Computed values

[sX-LDA] AgSe2O5 in P-1, neutral selenium monovacancy (site 2 of 2), 32-atom cell: cell spin magnetic moment = 0.000 μ_B, largest on-site spin moment = 0.883 μ_B
[vdW-DF] BaCu2O2 in I41/amd, Co substituting for Cu, 1 in 12: cell spin magnetic moment = 2 μ_B, largest on-site spin moment = 1.814 μ_B
[DFT (LDA)] AgCu2PSe4 in I-42m, substitutional manganese impurity at the copper site, 1 in 8: cell spin magnetic moment = 4.074 μ_B, largest on-site spin moment = 3.940 μ_B
[SOGGA] CaRuO4 in I41/amd, substitutional iridium impurity at the ruthenium site, 1 in 8: cell spin magnetic moment = 1 μ_B, largest on-site spin moment = 0.975 μ_B
[DFT-r2SCAN] RhCoNiAl3 in P4mm, substitutional copper impurity at the rhodium site, 1 in 4 (remark: doubtful): cell spin magnetic moment = 3.112 μ_B
[DFT (LDA)] BiTaO4 in P-1, Ru substituting for Ta (site 1 of 2), 1 in 4: cell spin magnetic moment = 3 μ_B
[rVV10] ZrS2I2 in C2/m, neutral zirconium-on-sulfur antisite defect (site 1 of 2), 30-atom cell: cell spin magnetic moment = 2 μ_B, largest on-site spin moment = 0.803 μ_B
[DFT-r2SCAN] Cu2InAlO4 in Imm2, substitutional magnesium impurity at the aluminum site, 1 in 4: cell spin magnetic moment = 1 μ_B, largest on-site spin moment = 0.137 μ_B
[PBEsol+SOC] Cs3Cl2Br in P-3m1, substitutional selenium impurity at the bromine site, 1 in 4: cell spin magnetic moment = 1.001 μ_B, largest on-site spin moment = 0.484 μ_B, max. abs. orbital moment on a single atom = 0.435 μ_B
[r²SCAN+D3(BJ)] Zr2Sn3S5Se5 in P3m1, substitutional iodine impurity at the selenium site (site 5 of 5), 1 in 15 (remark: doubtful): cell spin magnetic moment = 0.464 μ_B, largest on-site spin moment = 0.084 μ_B
[DFT-HSE06] KCuH2 in I-42d, substitutional magnesium impurity at the copper site, 1 in 8 (remark: doubtful): cell spin magnetic moment = 1 μ_B
[DFT (LDA)] Cu5As2O10 in P-1, neutral Cu vacancy (site 3 of 3), 34-atom cell (remark: doubtful): cell spin magnetic moment = 0.010 μ_B, largest on-site spin moment = 0.011 μ_B
[DFT (LDA)] hexagonal tungsten trioxide in P6/mmm, substitutional hafnium impurity at the tungsten site, 11.1% Hf (remark: doubtful: the cells may be in different spin or electronic states, so their differences needn't come from the stated change): cell spin magnetic moment = 0.013 μ_B, largest on-site spin moment = 0.001 μ_B
[r²SCAN+rVV10] La3InO6 in Cmc21, substitutional cadmium impurity at the indium site, 1 in 4: cell spin magnetic moment = 1 μ_B, largest on-site spin moment = 0.500 μ_B
[r²SCAN+rVV10] orthorhombic antiperovskite Sr3SiO, substitutional phosphorus impurity at the oxygen site, 25% P (remark: doubtful: the moment doesn't fit the electron count, so bands are partly filled on this k-mesh): cell spin magnetic moment = 0.667 μ_B, largest on-site spin moment = 0.040 μ_B
[MGGAC] Ca2LaRuO6 in R-3, substitutional iridium impurity at the ruthenium site, 1 in 4 (remark: doubtful): cell spin magnetic moment = 7 μ_B, largest on-site spin moment = 2.247 μ_B
[DFT-r2SCAN] HfTi3O8 in Cm, neutral oxygen monovacancy (site 3 of 8), 36-atom cell (remark: doubtful): cell spin magnetic moment = 0.445 μ_B, largest on-site spin moment = 0.087 μ_B
[optPBE-vdW] YCuS2 in P21/c, substitutional zirconium impurity at the yttrium site, 1 in 8: cell spin magnetic moment = 0.943 μ_B, largest on-site spin moment = 0.431 μ_B
[DFT-r2SCAN] gold(III) phosphate (AuPO4) in C2/c, substitutional tin impurity at the gold site, 1 in 6: cell spin magnetic moment = 1 μ_B, largest on-site spin moment = 0.514 μ_B
[r²SCAN+rVV10] cesium iodate (CsIO3) in Pmn21, substitutional nitrogen impurity at the oxygen site (5-fold site), 1 in 18: cell spin magnetic moment = 1 μ_B, largest on-site spin moment = 0.686 μ_B
[DFT-r2SCAN] open-framework Si (Si24) in Cmcm, V substituting for Si (site 2 of 3), 1 in 36: cell spin magnetic moment = 1 μ_B, largest on-site spin moment = 1.262 μ_B
[rev-vdW-DF2] H2MoO3Cl2 in Pmn21, substitutional niobium impurity at the molybdenum site, 1 in 4: cell spin magnetic moment = 1.001 μ_B, largest on-site spin moment = 0.436 μ_B
[HSE12s] wurtz-stannite Cu2HgSiS4, substitutional manganese impurity at the silicon site, 1 in 4: cell spin magnetic moment = 3 μ_B
[DFT-r2SCAN] shcherbinaite (vanadium pentoxide), substitutional manganese impurity at the vanadium site, 1 in 8: cell spin magnetic moment = 2 μ_B
[r²SCAN+D3(BJ)] In4Al3As4Sb3 in Cm, neutral In vacancy (next to 3 As and 1 Sb), 42-atom cell (remark: doubtful): cell spin magnetic moment = 0.109 μ_B, largest on-site spin moment = 0.009 μ_B
[DFT-r2SCAN] AgAlS2 in P3m1, Co substituting for Ag, 25% Co: cell spin magnetic moment = 2 μ_B, largest on-site spin moment = 1.851 μ_B
[DFT-HSE06] CrGaAl2 in I4/mmm, substitutional titanium impurity at the chromium site, 1 in 8 (remark: doubtful): cell spin magnetic moment = 2.651 μ_B
[DFT-r2SCAN] ScInF4 in P-1, substitutional titanium impurity at the scandium site, 1 in 6: cell spin magnetic moment = 1 μ_B, largest on-site spin moment = 0.760 μ_B
[DFT-r2SCAN] WFe4Al in F-43m, substitutional tin impurity at the aluminum site, 1 in 4 (remark: doubtful: two programs disagree under PBEsol): cell spin magnetic moment = 34.31 μ_B
[AM05] Sc3CoAu2 in P4/mmm, substitutional niobium impurity at the scandium site (13-fold site), 1 in 12 (remark: doubtful): cell spin magnetic moment = 0.005 μ_B
[DFT-PBEsol] LiNbO3-type nickel titanate, substitutional nitrogen impurity at the oxygen site, 1 in 24 (remark: not the ground state): cell spin magnetic moment = 15 μ_B, largest on-site spin moment = 1.506 μ_B
[DFT-PBEsol] n = 2 Ruddlesden–Popper Sr3Ti2O7, substitutional molybdenum impurity at the strontium site (12-fold site), 1 in 12 (remark: doubtful: the moment doesn't fit the electron count, so bands are partly filled on this k-mesh): cell spin magnetic moment = 3.565 μ_B, largest on-site spin moment = 2.188 μ_B